First-principles data

- CaY3Zr2N6 (space group C2/m): PBEsol density of states within about 0.4 eV of the Fermi level 0.141 states/eV per atom, shear modulus (Hill average) 137.8 GPa, Young's modulus (Hill average) 332.0 GPa, Poisson's ratio (Hill average) 0.204, longitudinal speed of sound in a polycrystal 7.884 km/s, transverse speed of sound in a polycrystal 4.807 km/s
- AgZn2GaS4 (space group I-42m), (100) surface, 8.2 Å film: HISS electron affinity 4.2 eV
- Ti2Al (10-10) surface (space group P6_3/mmc), 11.7 Å thick film: LDA work function 3.9 eV
- Zr4Nb4Ni (space group I4/mmm): PBEsol (remark: doubtful: the cell and its end members may not have kept one structure) energy of mixing from Zr8Ni and Nb8Ni in the I4/mmm structure 115.9 meV/atom
- LaAu2AgAl2 (space group P-3m1), neutral Au-on-Al antisite, 24-atom cell, from the pure elements: SevenNet-l3i5 (machine-learned potential) formation energy 0.4 eV
- SnWMoSe5S (space group Cm): r2SCAN+D3(BJ) mean distance from S to its 2 nearest neighbours 2.393 Å, mean distance from Se to its 2 nearest neighbours 2.593 Å
- LiI (space group Fm-3m), (110) surface, 4.2 Å film: PBEsol surface energy 0.2 J/m²
- ZrSeTe (space group Cm), point defect As_Te (site 1 of 4), on 1 of 12 sublattice sites: PET-OMat-S (machine-learned potential) (remark: doubtful: it includes the strain energy of another functional's geometry) substitution energy 1.0 eV
- Sc3ZnAl2 (110) surface (space group P4/mmm), 7.0 Å thick film: r2SCAN (remark: doubtful) density of states within about 0.2 eV of the Fermi level 0.803 states/eV per atom
- Co5Al (10-10) surface (space group P-62m), 11.2 Å thick film: r2SCAN surface energy 2.6 J/m²
- Zr2NbAu (space group P4/mmm), (110) surface, 4.8 Å film: HSE03 (remark: doubtful) density of states within about 0.2 eV of the Fermi level 1.064 states/eV per atom
- Ti5Pd2NiSi8 (space group Pm): PET-OMat-S (machine-learned potential) shear modulus (Hill average) 60.53 GPa, Young's modulus (Hill average) 159.2 GPa, Poisson's ratio (Hill average) 0.315